At the HSE06 level, a B_Ga-Fe_Ga pair in wurtzite gallium nitride (charge 0, spin 5/2, about C1 symmetry, nucleus: B with 4 N at 1.65 to 1.68 Å, part of the defect, 3.12 Å from the atom with the most spin) (remark: in a test radical the isotropic part was over 25% off the all-electron value) shows a ¹¹B isotropic HFCC of 1.00 MHz and a dipolar hyperfine coupling T of ¹¹B (A∥ = a_iso + 2T) of 0.83 MHz. According to PBEsol on HSE06 geometries, vanadium (V, which isn't a vacancy) on Si's site in zinc-blende SiGe (space group F-43m) (an ordered alloy, charge -1, spin 1, about Td symmetry, nucleus: V with 4 Ge at 2.47 Å, part of the defect and with the most spin) (remark: transition-metal guests' couplings missed their lab check; the orbital term is left out, and may be large) has an A_iso(⁵¹V) of -32.5 MHz and a dipolar ⁵¹V hyperfine coupling T (A∥ = a_iso + 2T) of 0.00 MHz. At the r2SCAN+rVV10 level, the etch step F2(g) → F (on 1 Hf) + F (on 2 Hf), with the surface's O-Hf and O-O formed, and Hf-O parted (F2 breaking its F-F bond) on uncovered monoclinic HfO2 (-111) (simulation cell with a 1.31 nm² cross-section parallel to the surface) (remark: not checked against measurements; no saddle was found) shows an energy barrier from the start of the reaction path of 0.00 eV. According to ωB97M-V/SMD//B3LYP-D4, the first transition state in the aqueous cleavage of the Si-Si bond of SiH(OSiH3)(SiH3)-SiH3 (a cluster model of silicon's native oxide) by HF2⁻ with NH4⁺ (3 further explicit waters, etchant at 1 mol/L, its parts already together, associative path; at this point: Si-F forms and 2 H transfers) has a Wiberg bond order (WBO) of the silicon–silicon bond to the leaving group of 0.96, an IAO atomic charge at the Si centre of 0.66 e, a q_IAO(leaving Si) of 0.38 e and a Wiberg bond index (WBI) for the incipient Si–F bond of 0.09. At the PBEsol on HSE06 geometries level, Ge on C's site next to Mg on C's site in C (space group Fd-3m) (charge +1, spin 1/2, about Cs symmetry) shows a net unpaired spin on all carbon atoms combined of 0.97 electrons, a net unpaired spin on all germanium atoms combined of 0.01 electrons and a net unpaired spin on all magnesium atoms combined of 0.03 electrons. At the PBEsol on rescaled r2SCAN geometries level, S bound to the Al vacancy in Ru2Al3 (space group I4/mmm) (most favorable of the nonequivalent Al sites, S surrounded by 4 Ru and 5 Al, counting the cost of creating the vacancy, chemical potentials of S from gaseous S2 and of Al from its elemental phase) (remark: not checked against measurements) shows a solution energy without ZPE correction of -0.49 eV and a heat of solution with the ZPE correction calculated in r2SCAN of -0.45 eV. At the r2SCAN ΔSCF on r2SCAN+rVV10 geometries level, a surface Ge atom (bonded to 3 Ge, and to O of the adsorbate; 0.6 Å below the adsorbate-free surface's top heavy atom) beside the adsorbed product of the step AlMe2(OiPr) → AlMe(OiPr)* + Me* on clean Ge(100)-p(2×2) with buckled dimers (adsorption density 0.78 nm⁻²) (remark: its lab check passed, but had no case like this; a 3p hole stands in for the 3d one; the product may have lower forms) shows a BE(Ge 3d5/2) relative to E_vac of the surface prior to adsorption (single-line experimental calibration) of 34.33 eV, a ΔBE(Ge 3d5/2) vs. the substrate peak of 0.53 eV, an initial-state component of the Ge 3d5/2 binding energy shift with respect to the substrate line of 0.39 eV and a final-state (screening) contribution to the Ge 3d5/2 binding energy shift from the substrate line of 0.14 eV. At the r2SCAN+rVV10 level, rock salt Al0.75Sc0.25N with C on 2.08% of the anion sites and O on 2.08% of the anion sites (stress-free, one quasi-random Al36Sc12CN46O cell) shows a mean qB(Al) of 2.53 e, a mean qB(Sc) of 1.89 e, a mean qB(N) of -2.38 e, a mean qB(C) of -2.67 e and a mean qB(O) of -1.62 e. According to PBEsol on r2SCAN+rVV10 geometries, (P, Li) co-doped anatase TiO2 (3 P_Ti + 1 Li_Ti in 16 f.u.) (lowest-energy configuration found, zero stress, space group P1, axes of the ideal anatase cell with a ≤ b) (remark: not checked against measurements) has a mean Ti Born charge Z* parallel to a of 5.86 e, an average Born effective charge of Ti along the b axis of 5.54 e, a mean Ti Born charge Z* parallel to the c axis of 5.10 e, a mean P Born charge Z* parallel to a of 4.35 e, an average Born effective charge of P along the b axis of 4.70 e and a mean P Born charge Z* parallel to the c axis of 4.09 e. At the HSE06-D3(BJ) on r2SCAN+rVV10 geometries level, WSSe bilayer undergoing AbA BcB → AbA CaC interlayer sliding, layers S-W-Se (lower) and Se-W-S (upper) counted from the bottom (under 8 GPa of vertical compressive stress, atomic planes lettered upward, capitals mark anions) (remark: not checked against measurements) shows a change in the electrostatic potential rise from the vacuum below to the vacuum above of 214.1 mV and a magnitude of ΔP_2D/2 on switching (out-of-plane dipole per unit area) of 0.948 pC/m. At the r2SCAN+rVV10 level, acetic acid adsorbed on hydroxylated tetragonal SrTiO3(001), SrO-ended, with 3.3 OH that bridge two Sr and 3.3 lattice OH per nm² (adsorbed as the whole molecule, 0.83 per square nanometre) (remark: the real surface's reconstruction is left out; the surface is metastable, as it has a lower form; at best metastable, as a reacted form is lower in r2SCAN+rVV10; a bond of the surface opens) shows a sum of the net atomic Bader charges over the adsorbate of -0.33 e and a vacuum-level change caused by the adsorbate of 0.57 eV. According to r²SCAN, an O atom (bonded to 4 Zn; 2.78 Å from the defect) at an O vacancy with one H 4.0 Å away (charge -1; as H on metal; the missing O was bonded to 1 In, 1 Ga and 1 Zn; the metals nearest to the vacant site are Ga at 1.4 Å, In at 1.7 Å, Zn at 2.2 Å, Zn at 3.3 Å and In at 3.5 Å) in a-InGaZnO4 (remark: such values missed their lab check; a learned potential made the glass; metals trap two of the electrons, and in HSE06 such forms are almost never as stable as charge +1) has a ¹⁷O quadrupole coupling constant (C_Q) of 2.62 MHz and an asymmetry parameter η of the electric field gradient tensor of 0.63.